First-principles data

triclinic Sc2(CH2O2N)(OCN)(OH)3F (space group P1) by HSE06 → high-frequency dielectric constant ε_∞ 2.53, minimum optical phonon frequency at q = 0 61 cm^-1, top of the phonon spectrum at Γ with the LO–TO correction applied 3824 cm^-1
monoclinic KSb3S5 (space group P2_1/c) by r2SCAN → high-frequency dielectric constant ε_∞ 7.83
orthorhombic P (space group Cmc2_1) by HSEsol → high-frequency dielectric constant ε_∞ 7.22, minimum optical phonon frequency at q = 0 30 cm^-1, top of the phonon spectrum at Γ with the LO–TO correction applied 497 cm^-1
triclinic V2Mo2O11 (space group P1) by r²SCAN+U → high-frequency dielectric constant ε_∞ 5.39, wavenumber of the softest optical phonon 29 cm^-1, top of the phonon spectrum at Γ with the LO–TO correction applied 1067 cm^-1, maximum refractive index n over all polarization directions 2.56, largest principal value of Z*(Mo) 10.34 e
orthorhombic La2MgO4 (space group Pbam) by r2SCAN → high-frequency dielectric constant ε_∞ 4.32, minimum optical phonon frequency at q = 0 -70 cm^-1, top of the phonon spectrum at Γ with the LO–TO correction applied 620 cm^-1
Sb4B2O9 (space group P21) by HSE06 → high-frequency dielectric constant ε_∞ 2.58, minimum optical phonon frequency at q = 0 7 cm^-1, top of the phonon spectrum at Γ with the LO–TO correction applied 1498 cm^-1
monoclinic BaTiOF4 (space group C2/c) by r²SCANh → high-frequency dielectric constant ε_∞ 3.02, minimum optical phonon frequency at q = 0 -278 cm^-1, top of the phonon spectrum at Γ with the LO–TO correction applied 810 cm^-1
Mg3MoAs2S2 (space group P63/mmc) by r2SCAN → high-frequency dielectric constant ε_∞ 11.67, wavenumber of the softest optical phonon 41 cm^-1, top of the phonon spectrum at Γ with the LO–TO correction applied 411 cm^-1, maximum refractive index n over all polarization directions 3.72, mean Born dynamical charge on Mo -2.28 e
monoclinic CaFeSbO5 (space group C2/c) by HSE06, on the structure from r²SCAN+U → high-frequency dielectric constant ε_∞ 3.70
CuSiAsS (space group R3m) by r²SCANh → high-frequency dielectric constant ε_∞ 9.14, minimum optical phonon frequency at q = 0 79 cm^-1, top of the phonon spectrum at Γ with the LO–TO correction applied 594 cm^-1
BaTi2O3F4 (space group C2/m) by r²SCANh → high-frequency dielectric constant ε_∞ 3.52, minimum optical phonon frequency at q = 0 68 cm^-1, top of the phonon spectrum at Γ with the LO–TO correction applied 1002 cm^-1
tetragonal ordered Zr0.5Ti0.5O2 (space group I4_1/a) by r2SCAN → high-frequency dielectric constant ε_∞ 5.51, minimum optical phonon frequency at q = 0 134 cm^-1, top of the phonon spectrum at Γ with the LO–TO correction applied 840 cm^-1, mean polar phonon frequency 178 cm^-1
three-layer Aurivillius La2Bi2Ti3O12 by HSE06 → high-frequency dielectric constant ε_∞ 5.36, minimum optical phonon frequency at q = 0 -49 cm^-1, top of the phonon spectrum at Γ with the LO–TO correction applied 871 cm^-1
hexagonal Ca2MgSiF2 (space group P6_3/mmc) by r2SCAN → high-frequency dielectric constant ε_∞ 6.28, minimum optical phonon frequency at q = 0 57 cm^-1, top of the phonon spectrum at Γ with the LO–TO correction applied 455 cm^-1, lowest polar phonon frequency 89 cm^-1, Δn(0) 1.49
TeSeO4 (space group Pnma) by HSE06 → high-frequency dielectric constant ε_∞ 3.84, minimum optical phonon frequency at q = 0 -21 cm^-1, top of the phonon spectrum at Γ with the LO–TO correction applied 874 cm^-1
trigonal Mg2ZnP2 (space group P3m1) by r²SCANh → high-frequency dielectric constant ε_∞ 8.81, minimum optical phonon frequency at q = 0 122 cm^-1, top of the phonon spectrum at Γ with the LO–TO correction applied 412 cm^-1
tetragonal Zn2P2S (space group I-4m2) by r²SCANh → high-frequency dielectric constant ε_∞ 6.58, minimum optical phonon frequency at q = 0 72 cm^-1, top of the phonon spectrum at Γ with the LO–TO correction applied 519 cm^-1
rhombohedral Mg4HfW2O12 (space group R-3) by r2SCAN → high-frequency dielectric constant ε_∞ 4.47, minimum optical phonon frequency at q = 0 125 cm^-1, top of the phonon spectrum at Γ with the LO–TO correction applied 854 cm^-1
cubic Bi2O3 (space group Fd-3m) by r2SCAN → high-frequency dielectric constant ε_∞ 4.90, wavenumber of the softest optical phonon 36 cm^-1, top of the phonon spectrum at Γ with the LO–TO correction applied 706 cm^-1, lowest polar phonon frequency 188 cm^-1, spectral width with ε′ < 0 between 30 and 330 cm⁻¹ 102 cm^-1
orthorhombic BiAsO3 (space group Pna2_1) by r2SCAN → high-frequency dielectric constant ε_∞ 4.88
triclinic Fe9O10 (space group P-1) by HSE06, on the structure from r²SCAN+U → high-frequency dielectric constant ε_∞ 5.72
tetragonal Be19CrO20 (space group P4_2/mmc) by PBEsol+U, on the structure from r²SCAN+U → high-frequency dielectric constant ε_∞ 3.42
rhombohedral La4ScGaAl2O12 (space group R-3) by r2SCAN → high-frequency dielectric constant ε_∞ 4.53, minimum optical phonon frequency at q = 0 25 cm^-1, top of the phonon spectrum at Γ with the LO–TO correction applied 757 cm^-1, mean polar phonon frequency 164 cm^-1
orthorhombic Pb2Bi2Ti4O13 (space group Imm2) by r²SCANh → high-frequency dielectric constant ε_∞ 6.56, minimum optical phonon frequency at q = 0 -86 cm^-1, top of the phonon spectrum at Γ with the LO–TO correction applied 864 cm^-1
monoclinic Rb4NaLu3Ta2O12 (space group P2_1) by r²SCANh → high-frequency dielectric constant ε_∞ 3.13, minimum optical phonon frequency at q = 0 20 cm^-1, top of the phonon spectrum at Γ with the LO–TO correction applied 728 cm^-1
monoclinic CsLu2TaO6 (space group C2/m) by r²SCANh → high-frequency dielectric constant ε_∞ 2.91, minimum optical phonon frequency at q = 0 19 cm^-1, top of the phonon spectrum at Γ with the LO–TO correction applied 704 cm^-1
WSi2O6 (space group C2/c) by HSE06, on the structure from r²SCAN+U → high-frequency dielectric constant ε_∞ 3.25
tetragonal GaHf2TaO8 (space group I-42m) by r2SCAN → high-frequency dielectric constant ε_∞ 4.91, minimum optical phonon frequency at q = 0 69 cm^-1, top of the phonon spectrum at Γ with the LO–TO correction applied 758 cm^-1, mean polar phonon frequency 147 cm^-1
orthorhombic CaMg5Ta2O2N6 (space group Imm2) by r2SCAN → high-frequency dielectric constant ε_∞ 6.72, minimum optical phonon frequency at q = 0 67 cm^-1, top of the phonon spectrum at Γ with the LO–TO correction applied 809 cm^-1, mean polar phonon frequency 75 cm^-1
SrGaAsTe (space group Cmc21) by r2SCAN → high-frequency dielectric constant ε_∞ 9.21, minimum optical phonon frequency at q = 0 40 cm^-1, top of the phonon spectrum at Γ with the LO–TO correction applied 250 cm^-1, mean polar phonon frequency 105 cm^-1
NbOF3 (space group Cc) by r2SCAN → high-frequency dielectric constant ε_∞ 2.97, minimum optical phonon frequency at q = 0 97 cm^-1, top of the phonon spectrum at Γ with the LO–TO correction applied 940 cm^-1, mean polar phonon frequency 191 cm^-1
monoclinic AlCrV2O8 (space group C2/m) by HSE06, on the structure from r²SCAN+U → high-frequency dielectric constant ε_∞ 4.19